Simulation summary

[r2SCAN+rVV10] (100) surface of copper carrying 1.0 I per nm² on the terrace, etch step *Cu + *I → CuI(g) (the Cu is an adatom, and takes I from the terrace), A = 1.01 nm² per surface cell: interatomic Cu-I distance in the activated complex (bond made by the reaction) = 2.88 Å, Cu–I separation at the saddle point (shortest of 3 bonds broken in the reaction) = 2.61 Å, Cu–I separation at the saddle point (longest of 3 bonds broken in the reaction) = 3.97 Å, minimum possible magnitude of the TS imaginary frequency = 32 cm^-1